Q: What does r²SCAN with HSE06 band edges give for a substitutional nickel impurity at the aluminum site (Ni_Al) in ordered In0.125Al0.875N (space group Cm) (ordered alloy, 2a site coordinated by 4 N at an average distance of 1.91 Å, Δμ_Ni = -0.6 eV and Δμ_Al = -3.06 eV relative to the elemental phases) (remark: not checked against measurements)?
A: The defect formation energy ΔHD,q (q = +1, EF = EV) is 1.74 eV, the defect formation energy ΔHD,q (q = 0, EF = EV) is 2.42 eV, the defect formation energy ΔHD,q (q = -1, EF = EV) is 4.74 eV, the defect formation energy ΔHD,q (q = -2, EF = EV) is 9.10 eV and the formation energy with the Fermi level at midgap is 2.42 eV.

Task: estimate the harmonic transition-state theory on optB88-vdW//rev-vdW-DF2 result for the reaction between surface-bound MoO(OH) and one hydrogen adatom that leaves MoO and H2O adsorbed on the Si-terminated (10-11) face of hexagonal MoSi2 (remark: the same calculation in rev-vdW-DF2 missed its lab check on barriers; the barrier may be far too high, as the path may not begin at the reactant's lowest pose; only an estimate, as no saddle converged).
Answer: log₁₀(k1/s⁻¹), forward step, per site with θ = 1 for each adsorbed reactant, T = 200 °C -9.9, log₁₀(k1/s⁻¹), forward step, per site with θ = 1 for each adsorbed reactant, T = 300 °C -5.3, log₁₀(k1/s⁻¹), forward step, per site with θ = 1 for each adsorbed reactant, T = 400 °C -2.1 and log10 of the reverse rate constant in s⁻¹ at 300 °C, per site at unit coverages 7.7

Task: estimate the r²SCAN result for tetragonal (P42/nmc) Hf0.5Zr0.5O2 with Co on 9.38% of the cation sites and compensating vacancies on 4.69% of the O sites (stress-free, one quasi-random Zr15Hf14Co3O61 cell) (remark: not checked against measurements).
Answer: minimum pseudocubic lattice parameter 5.074 Å, length of the middle pseudocubic axis 5.082 Å and longest pseudocubic axis 5.168 Å

Q: What does r²SCAN+rVV10 give for one CO molecule in amorphous SiO2 network averaging 1/6 OH group per Si atom (model stoichiometry Si36O75H6) (TS structure at one cell's bottleneck, ring: 12 Si and 12 O, center to nearest atom of undisturbed glass: 0.5 Å, shortest contact: C–H 2.50 Å) (remark: the glass is a bond-switching model; the top is approximate, as no saddle converged)?
A: The overall charge on the molecule by Bader partitioning is 0.00 e, the intramolecular bond length is 1.135 Å, the largest atomic displacement u_max (glass atoms only) is 3.12 Å and the strain energy of the glass network is 0.74 eV.